Computed values

With PBEsol on HSE06 geometries, we obtain for a C–C defect pair (C_i–C_Si) in diamond cubic elemental silicon (charge 0, spin 1, about D2d symmetry, nucleus: Si with 4 Si at 2.35 Å, 5.49 Å from the atom with the most spin, mean of 8 alike) a spin-up minus spin-down electron count in the atom's Voronoi cell of 0.014 electrons.
Calculations on an O atom (bonded to 2 Ga and 2 Zn at 1.84 to 2.26 Å) in amorphous phase of InGaZnO4 (270 K/ps quench) (quenched sample no. 8, free of defects) with HSE06 on r²SCAN geometries (remark: such values missed their lab check; a learned potential made the glass) yield a C_Q(¹⁷O) of -3.45 MHz.
With r²SCAN on r²SCAN+rVV10 geometries, we obtain for a free-standing (001) film of 6 cation layers cut from polar orthorhombic (Pca21) Hf0.5Zr0.5O2 (polar axis c, Hf and Zr in alternate planes, 1×2 cell, with 2 × (OH⁻ added on the positive face and H⁺ added on the negative face), doped with 2 N for O and 1 O vacancy per 53 Å² cell, dopants in the middle layers) (remark: not checked against measurements; includes the doped film's leaving its phase) a N dopant formation energy with NH3 as the source and H2O as the sink of 2.626 eV per N.
Calculations on the reaction Si-C + NH3 → Si-NH2 + H-C of one molecule with one Si-C bond in amorphous Si36N22C28H54 (SiCN:H, [H] = 39 at.%) (molecule alongside but not yet reacted, at one 1.92 Å bond between the attacked Si (bonded to 2 N, 2 C) and the leaving C (bonded to 1 H, 3 Si, at 93°, 102° and 146° to the bond), selected for its low transition state) with r²SCAN+rVV10 (remark: the glass is a bond-switching model) yield a net Bader charge of the silicon atom under attack of 2.87 e, an AIM charge on the departing carbon atom of -2.10 e, an atoms-in-molecules (AIM) net charge of the molecule's nitrogen of -1.19 e and a Bader charge of the transferred hydrogen of 0.40 e.
With HSE06, we obtain for LuGa3 (Pm-3m, no. 221) (remark: not checked against measurements) a product of bulk resistivity and electron mean free path, ρ₀λ, for constant mean free path of 9.11 ×10⁻¹⁶ Ω m².
With HSE06 on r²SCAN geometries, we obtain for an O atom (bonded to 2 Ga and 1 Zn; 3.28 Å from the defect) at an O vacancy (charge +2; the missing O was bonded to 2 In and 2 Zn; nearest metals In at 2.0 Å, In at 2.2 Å, Zn at 2.7 Å, Zn at 3.2 Å and Zn at 3.7 Å) in non-crystalline In–Ga–Zn oxide with [In]:[Ga]:[Zn] = 1:3:2 (remark: such values missed their lab check; a learned potential made the glass) a C_Q(¹⁷O) of 6.13 MHz.
With HSE06-D3(BJ)//r²SCAN+rVV10, we obtain for the reaction N-H* + SiH2(NHtBu)2 → N-SiH(NHtBu)2* + H2 (first ligand exchange) on (0001) face of β-Si3N4 bearing 6.0 NH2 and 6.0 NH per 100 Å² (in-plane supercell area of 1.50 nm²) a calculated pre-reaction bandgap of the thin slab with surface states included of 4.14 eV, an ε_HOMO of the starting slab relative to the vacuum level of -4.87 eV, an E_LUMO of the slab vs. vacuum (before the step) of -0.73 eV, a calculated transition-state bandgap of the thin slab with surface states included of 4.29 eV, a calculated thin-slab E_g including surface states after reaction and desorption of any gaseous byproduct of 4.19 eV and a highest occupied orbital energy E_HOMO of the reacted slab (vacuum level at zero, any gaseous product desorbed) of -5.07 eV.
With r²SCAN ΔSCF, we obtain for a vacancy–N defect pair (V_O–N_O) in hafnon (hafnium orthosilicate) (charge +1, atom: Hf with 6 O at 2.03 to 2.27 Å and 1 N at 2.15 Å, 2.2 Å from the defect) (remark: such values missed their lab check, which had only other elements; the frozen core may make Hf's shifts 10 to 20% too large) a Hf 4f core-level shift relative to the perfect crystal of -0.01 eV, a Hf 4f initial-state CLS vs. defect-free bulk of 0.04 eV and a final-state contribution to the Hf 4f core-level shift relative to the perfect crystal of -0.05 eV.
With rev-vdW-DF2, we obtain for CH2C(O)O(ads) → CHC(O)O(ads) + H(ads) on the Ru(10-11) surface (remark: this method missed its lab check) an E_TS − E_IS, with the adsorbed reactant as initial state of 0.72 eV.
Calculations on the elementary step SiH4* → SiH3* + H* on the Si termination of tetragonal MoSi2(112) at 14.5 nm⁻² F precoverage (in-plane cell area 1.24 nm²) with RPBE//rev-vdW-DF2 (remark: the surface itself rearranges; the layer has a lower arrangement that the search missed; the barrier may be too high, as the path starts above the reactants' lowest state; the saddle has no imaginary mode on a rigid slab; the layer rearranges into a higher form than its reference, and a lower one may exist; may include a further rebuilding of the surface; the reactant is unbound in this method, so this means little) yield an E_TS − E_IS, with the adsorbed reactant as initial state of 1.75 eV.
With r²SCAN+rVV10, we obtain for one CH4 molecule in B- and P-doped silica glass with B:P:Si = 3:2:14 (simulated as Si28B6P4O75) (saddle point at one cell's bottleneck, ring of 4 Si + 1 B + 2 P + 7 O, center 1.94 Å from the closest atom of the pristine glass, closest contact d(H–O) = 2.14 Å) (remark: the glass is a bond-switching model) a guest harm. vib. freq. (highest, glass fixed) of 3390 cm^-1, a 2nd highest harmonic vibrational wavenumber of the guest in the rigid glass of 3320 cm^-1, a 3rd highest guest harmonic frequency in the frozen-host approximation of 3230 cm^-1, a harmonic vibrational frequency of the guest's 4th highest mode with the glass atoms frozen of 3090 cm^-1, a harmonic vibrational frequency of the guest's 5th highest mode with the glass atoms frozen of 1610 cm^-1 and a harmonic vibrational frequency of the guest's 6th highest mode with the glass atoms frozen of 1560 cm^-1.
Calculations on gas-phase dissociative attachment (e + GaF(OH)2 → OH⁻ + GaF(OH)) with r²SCAN-D4//ωB97X-D3(BJ) (remark: not checked against measurements) yield a thermochemical threshold E_th(0 K) of 2.49 eV.
With ωB97M-V/SMD//B3LYP-D4, we obtain for the second intermediate in the aqueous cleavage of the Si-O bond of Si(OSiH3)F2-OSiH3 (a cluster model of SiO2) by HF with H3PO4 (3 further explicit waters, etchant at 1 mol/L, its parts already together, associative path; at this point: adduct) a Si–O(leaving group) Wiberg bond index of 0.42, a net atomic charge of the silicon centre from intrinsic atomic orbitals of 2.02 e and a charge of the departing O atom in the intrinsic atomic orbital basis of -0.87 e.
With PBEsol on r²SCAN geometries, we obtain for the deformation-type (intrinsic) stacking fault on (111) in a random fcc Cu0.833Ga0.167 alloy (segregation-free) (remark: the same calculation in r2SCAN missed its lab check) a γ_SF of -18.6 mJ/m².
Calculations on the reaction Ni(tmeda)Cl2* → Ni(tmeda)Cl* + Cl* on Ni-terminated δ-Ni2Si(100) (axes b < a < c) (tmeda: tetramethylethylenediamine) with rev-vdW-DF2 yield a Ni-Cl bond length in the transition state (breaking bond) of 3.02 Å, an imaginary frequency of the transition state (magnitude, rigid slab) of 45 cm^-1, a transition-state net Bader charge of the adsorbate of -0.24 e and a zero-point energy correction to the forward activation energy of -0.04 eV.
With CCSD(T)//ωB97X-D3(BJ), we obtain for gas-phase ZnF(NH2) fragmentation yielding ZnF and NH2 (remark: not checked against measurements) a D_0 of 3.62 eV.